First-principles data

formula	symmetry	case	theory	remark	result
amorphous Si3N4 with 4.3 NH2 and 4.3 NH per nm²	-	etch step (*N)3SiF + HF(g) + H2O(g) → (*N)2SiF2 + *NH + H2O(g) (HF breaking the Si-N back bond, with H2O as the proton's relay), bonded neighbors of one Si in the initial state: F (1.59 Å), N (1.73 Å), N (1.76 Å), N (1.78 Å), lateral cell area 1.16 nm²	RPBE//r2SCAN+rVV10	not checked against measurements; its edge-sharing tetrahedra may be unusually reactive; one patch of a glass that a learned potential made; one site of one small amorphous model; the surface is metastable, as it has a lower form	reaction energy (from the separated reactants to the separated products) 0.29 eV
an isolated pair of neutral He and Cr atoms	-	lowest electronic state found, spin-unrestricted	scalar-relativistic r2SCAN	spin-contaminated, so the true ground state's may differ	net number of unpaired spins (1.2 Å apart) 4
Al3Sc	Pm-3m	free-standing 1.73 nm diameter [100] nanowire, 56 atoms per repeat, as Al42Sc14, 300 K, current along the wire, by projection on atomic spheres	r²SCAN	-	share of the ballistic conductance (on the undercoordinated atoms) 58.0 %
gas-phase reaction RuI2 → RuI + I	-	-	ωB97M-V//PBE0-D3(BJ)	not checked against measurements; unsure, as CCSD(T) disagrees; spin-orbit coupling is treated only roughly	bond dissociation enthalpy at 298 K 235.9 kJ/mol; Gibbs energy of reaction at 298 K and 1 bar 199 kJ/mol; Gibbs energy of reaction at 500 K and 1 bar 172 kJ/mol; Gibbs energy of reaction at 700 K and 1 bar 146 kJ/mol
amorphous InGaZnO₄ quenched at 270 K/ps	-	O atom (neighbours Ga at 1.88 Å (which has 3 O), Zn at 2.05 Å (5 O), Zn at 2.10 Å (4 O), In at 2.17 Å (6 O); 2.9 Å from the defect) at an O vacancy (charge +1; the missing O was bonded to 1 In, 1 Ga and 2 Zn; nearest metals Ga at 1.6 Å, Zn at 2.1 Å, In at 2.3 Å, Zn at 2.7 Å and Ga at 3.4 Å)	r²SCAN	a learned potential made the glass; the structure isn't a minimum in HSE06; this form is never the stable one in HSE06	net s spin on the atom (in its PAW sphere) 0.004 electrons; net p spin on the atom (in its PAW sphere) 0.062 electrons
gaseous InCl3(NH3)	-	name: amminetrichloroindium	ωB97X-D3(BJ)	-	Hirshfeld charge on the In atom 0.55 e; Hirshfeld charge on each Cl atom -0.28 e; Hirshfeld charge on the ammine ligand 0.30 e
rearranged bare (010) surface of β-Ga₂O₃ after chlorine replaces 7.3 oxygen atoms per square nanometer in a ratio of 2 Cl to one O	-	A = 1.37 nm² per surface cell	HSE06//r2SCAN+rVV10	a rebuilt layer, which a real surface needn't reach	highest occupied level of the slab's upper half (relative to vacuum) -8.94 eV; lowest unoccupied level of the slab's upper half (relative to vacuum) -4.24 eV
Al₀.₇₅Sc₀.₂₅N (wurtzite), B content 8.33% of cation sites	-	no applied stress, one quasirandom Al₃₂Sc₁₂B₄N₄₈ supercell, single-domain homogeneous reversal by way of the h-BN-type structure	GGA-PBEsol	-	spontaneous polarization (half the charge switched along c) 121.2 μC/cm²
atomic O adsorbed on Ir(111) precovered with 1.2 (MeCp) per nm²	-	lateral cell area: 1.61 nm²	r2SCAN+rVV10//rev-vdW-DF2	the same calculation in rev-vdW-DF2 missed its lab check on clean surfaces	formation energy (against H2O(g) and H2(g)) 0.41 eV
Os	P63/mmc	dissolved Si	PBEsol on r2SCAN geometries	the same calculation in r2SCAN missed its lab check on differences between solutes	equilibrium activation energy of diffusion by vacancies, from its most stable site 5.61 eV
aqueous [Pt(H2O)4]²⁺	-	square planar, singlet	B3LYP-D4/C-PCM with no outer waters	-	O-H bond length of the most positive H 0.976 Å; zero-point energy 272.6 kJ/mol; harmonic wavenumber of the symmetric stretch of the bonds to Pt 499 cm-1; coordination number of Pt 4
H_O in a-InZnO (In:Zn = 1:1)	-	charge +1, with H bonded to In at 1.86 Å, Zn at 1.90 Å, In at 2.17 Å, and 2.74 Å from the nearest O	r²SCAN	a learned potential made the glass; this method's wavenumbers just missed their lab check	highest harmonic wavenumber of H 1378 cm-1; Bader charge of H -0.46 e
gaseous Co(SiH3)(CO)	-	name: carbonyl(silyl)cobalt	ωB97X-D3(BJ)	-	Co-Si distance 2.394 Å; Co-C distance 1.866 Å; C-Co-Si angle 179 degrees
α-quartz SiO2	P3221	Te on O's site, net spin 2 μB at charge +2 and 1 μB at charge +1, in a metastable form at charge +2	r²SCAN	from an extrapolated curve; such values missed their lab check	relaxation energy (charge +2, from the geometry of charge +1) 2.00 eV
electron-induced dipolar dissociation of gaseous SnOI₂ into O⁻ and rearranged SnI₂⁺	-	-	r2SCAN-D4//ωB97X-D3(BJ)	not checked against measurements	thermochemical threshold energy at 0 K 9.88 eV
Al substituted at the Nb position in non-crystalline Ni₆₀Nb₄₀	-	mean across local environments, one per site	RPBE on r2SCAN geometries	the same calculation in r2SCAN missed its lab check; a learned potential made the glass; only 2 sites gave a value; sites were chosen for an easy hop of the host's atom	activation energy of the vacancy hop relative to Nb's own (barrier difference less binding) -0.33 eV
wurtzite AlN with La on 25% of the cation sites, with the dopants filling adjacent basal planes in turn	-	stress-free, Al36La12N48 cell, uniform polarization reversal through the layered hexagonal structure	HSE06 on r2SCAN+rVV10 geometries	the band's highest image may be no saddle	calculated band gap (at the transition state) 1.92 eV
W(110) (clean surface)	-	reaction Ru(tmm)(CO)3 → Ru(tmm)(CO)2* + CO* (Ru(tmm)(CO)3 = tricarbonyl(trimethylenemethane)ruthenium) at a full inhibitor layer of butanal (bound by butanal → C4H7O* + ½ H2; 4.0 per nm²), less one molecule per cell,, slab cell with a surface area of 1.48 nm²	r2SCAN+rVV10	not checked against measurements; the inhibitors move aside, over an unknown barrier	reaction energy (from the separated reactants to the adsorbed products) -2.78 eV
amorphous In-Ga-Zn oxide (In:Ga:Zn = 2:3:1)	-	O atom (bonded to 3 In and 1 Zn at 1.98 to 2.22 Å), defect-free, quenched sample 2	r²SCAN	such values missed their lab check; a learned potential made the glass	quadrupole coupling C_Q of ¹⁷O 1.44 MHz; field-gradient asymmetry η 0.28
bixbyite diindium trioxide	-	v_In, charge +2, spin 3/2, on the In site with 6 O at a mean 2.19 Å, about C2 symmetry, nucleus: In with 6 O at 2.15 to 2.24 Å, 4.79 Å from the atom with the most spin	HSE	a lower, rearranged state exists; the state is in doubt; the ground state is unsure; the isotropic part lacks core polarization	isotropic ¹¹⁵In hyperfine coupling a -5.52 MHz; axial ¹¹⁵In hyperfine coupling b (A∥ = a + 2b) -0.14 MHz
Sc₆Pb₅	Ibam	r2SCAN-optimized geometry with lattice parameters c < a < b	LAK	-	mean Fermi velocity 2.33 ×10⁵ m/s
gas-phase dissociative ionization e⁻ + NbO(OMe)3 → Nb(OMe)3 + O⁺ + 2 e⁻	-	-	ωB97M-V//ωB97X-D3(BJ)	not checked against measurements	thermochemical threshold energy at 0 K 21.29 eV
an antiparallel bilayer of HfSe2 in AbC AcB stacking	-	under a vertical pressure of 1 GPa, sites lettered from the bottom, anions in capitals	rev-vdW-DF2	not checked against measurements	electrostatic potential step (vacuum above minus below) 91.7 mV; interlayer shear mode of rigid layers 14.2 cm-1; interlayer breathing mode of rigid layers 33.2 cm-1; mean electrostatic potential at the upper layer's atoms minus the lower's 76.5 mV
bare Ru(0001)	-	reaction [C3H8N]* + HfCl4 → Cl* + [C3H8N]HfCl3* at a full inhibitor layer of trimethylamine (bound by NMe3 → C3H8N* + ½ H2; 3.2 per nm²), 1.57 nm² cell, gas at 10 Pa	transition-state theory on optB88-vdW//r2SCAN+rVV10	not checked against measurements; from a constrained structure, not a true saddle; the top may be a constrained point on the way into the layer; with estimated vibrations	log10 of the rate constant of the reaction from the adsorbed state in s⁻¹ (250 °C) 8.9